Simulation summary

| Crystal | Symmetry | Case | Method | Remark | Result |
|---|---|---|---|---|---|
| OH-terminated amorphous SiO2 (4.1 OH nm⁻²) | - | C atom (in C12H31MoN4; bonded to 3 H and C; one of 6 alike) of reacted Mo(NtBu)2(NMe2)2 (turned into C12H31MoN4 (with H from the slab, on O)), coverage 0.34 per nm² | r2SCAN ΔSCF on r2SCAN+rVV10 geometries | its lab check passed, but had no case like this; one small patch, and a learned potential made the glass; the surface is metastable, as it has a lower form; other products may be lower | C 1s BE (vs. E_vac of the adsorbate-free surface, one-point calibration to experiment) 289.85 eV |
| polar o-HfO2 with 6.25% of the cations replaced by Al and 1.56% of the O sites left vacant as compensation | - | (111) film at 0% biaxial strain, one quasi-random Hf30Al2O63 cell, uniform polarization reversal through the tetragonal structure | HSE06 on r2SCAN+rVV10 geometries | not checked against measurements; the tetragonal structure is distorted | energy barrier for polarization reversal 45.9 meV per formula unit |
| decomposition of surface-bound CH3Cl to surface-bound CH3 and chlorine adatom on Co(0001) | - | - | rev-vdW-DF2 | not checked against measurements | ΔEr (each adsorbed species calculated separately) -1.69 eV |
| breakup of surface-bound CCHCHCCHC into adsorbed CHCCHCHC and a C adatom on the (111) face of rhodium already carrying 4.0 nitrogen atoms per square nanometer | - | 1.01 nm² cell | optB88-vdW//rev-vdW-DF2 | not checked against measurements; the layer rearranges into a higher form than its reference, and a lower one may exist | ΔEr (each adsorbed species calculated separately) 0.19 eV |
| bare W(100) | - | one impact of a neutral 15 eV He atom, incident along the normal, on a line that passes 1.18 Å from W at the top and 1.37 Å from W 1.5 Å below the top, slab at 0 K, at the moment of the greatest force on the projectile | r2SCAN molecular dynamics | one trajectory, not a mean | net force on the projectile 23.2 eV/Å; distance r from the incident particle to the nearest W atom 1.26 Å; signed depth of the projectile from the uppermost host atom (positive downward) 1.90 Å; projectile's kinetic energy 3.36 eV |
| free-standing 1T-SnSe2 monolayer with In at the Sn site | - | - | rev-vdW-DF2 | a carrier spreads over the cell; one charge is never the lowest in HSE06 (negative U); such values missed their lab check | donor level (+/0) above Ev 0.11 eV; donor level (+/0) below Ec 0.60 eV; (+1/0) charge transition level relative to the vacuum level -6.07 eV; acceptor level (0/-) above Ev 0.39 eV; acceptor level (0/-) below Ec 0.32 eV; (0/-1) charge transition level relative to the vacuum level -5.79 eV |
| bare silicon (001) surface with a 2×1 reconstruction | - | band of the C-H stretch of CH bonded to three Si (one mode per cell) at the reacting site after the step PH3(g) → PH2* + H* (at the two atoms of one dimer (bare Si and bare C)), 2.4 nm² cell | DFT-PBEsol | the product may have lower forms | harmonic frequency 2948 1/cm |
| P substituting for Ru at the Σ3 (111)[1-10] symmetric tilt grain boundary in CsCl-type RuAl | - | 3.24 solute atoms per nm² | r2SCAN + Landauer transport | this method missed its lab check on pure metals' clean boundaries; may not be converged | ΔRA relative to the clean boundary 0.57 fΩ m²; RA product 2.08 fΩ m²; ⟨R⟩, average electron reflection probability 74.2 %; area-normalised Landauer conductance, G/A 0.3574 ×10¹⁵ S/m² |
| monoclinic HfO2 | P21/c | interstitial Cr | r2SCAN with HSE06 band edges | a lower state may be missing; a charge may not be stable | lowest stable charge state -2 e |
| wz-Al0.75Sc0.25N:Mg,Zr with 4.17% Mg and 4.17% Zr as percentages of all cation sites | - | stress-free, one quasi-random Al32Sc12Zr2Mg2N48 cell | r2SCAN+rVV10 | - | mean Z*⊥(Al), perpendicular to c 2.62 e; mean Z*33 of Al (3 ∥ c) 2.75 e; mean Z*⊥(Zr), perpendicular to c 3.89 e; mean Z*33 of Zr (3 ∥ c) 4.21 e; mean Z*⊥(Sc), perpendicular to c 3.00 e; mean Z*33 of Sc (3 ∥ c) 3.28 e |
| perovskite modification of BaTiO3 | - | (001) film clamped to the lattice of SrRuO3, space group P4mm, pseudocubic axes a ≤ b, single domain at 0 K and fixed strain | r2SCAN+rVV10 with PBEsol's Born charges and ε∞ | this method missed its lab check; the cell is polar, so this may be a frozen ferroelectric's response; r2SCAN+rVV10 missed a lab check of how strain shifts anatase's soft mode | induced polarization along the film normal at E = 1 MV/cm (softer bias polarity) 1.69 μC/cm2; stored energy density at an out-of-plane field of 1 MV/cm in the softer direction 0.86 J/cm³ |
| TS3 of the aqueous Si(OH)3-NHSiH3 + NH2O⁻ reaction (Si–N cleavage, cluster model of SiN_x) | - | 3 further explicit waters, etchant at 1 mol/L, associative path; at this point: Si-N breaks and H transfer | B3LYP-D4/C-PCM | - | distance between the central Si and the leaving N 2.137 Å; magnitude of the imaginary vibrational frequency 811 1/cm |